First-principles data

formula & symmetry & theory & result \\
\hline
CaVNiP$_{2}$ & I$\bar{4}$m2 & DFT (r2SCAN) & mean Bader effective charge Q$_{B}$ of Ca 1.46 e; mean Bader effective charge Q$_{B}$ of V 1.12 e; mean Bader effective charge Q$_{B}$ of Ni -0.07 e; mean Bader effective charge Q$_{B}$ of P -1.25 e \\
LaMg$_{11}$Pd & C2/m & DFT (r2SCAN) & reflectivity at 450 nm 67 %; reflectivity at 550 nm 72 %; reflectivity at 633 nm 75 %; reflectivity at 650 nm 75 % \\
RbTcO$_{3}$ & P$\bar{1}$ & DFT (r2SCAN) & m$_{h}$* (2° from a) 1.2 m0; effective mass of holes at 6° to the b-axis 6.9 m0 \\
K$_{2}$CaMnBr$_{6}$ & R$\bar{3}$ & r2SCAN+U+rVV10 & shortest Mn–Br distance 2.68 Å; shortest Ca–Br distance 2.86 Å; shortest K–Br distance 3.24 Å \\